| crystal | symmetry | system | theory | result |
|---|---|---|---|---|
| Na2Zn11S12 | P-4m2 | face: (1 0 0) | r2SCAN+rVV10 | γ_(100) for the most stable termination 0.70 J/m² |
| W$_2$Ta$_2$O$_{11}$ | C2/m | face: (1 0 0) | r2SCAN+rVV10 | γ_(100) for the most stable termination 0.63 J/m² |
| Sc$_2$CF | I4$_1$/amd | face: (1 0 0) | r2SCAN | γ_(100) for the most stable termination 1.05 J/m²; work function Φ of the (100) surface (lowest-energy termination) 2.55 eV |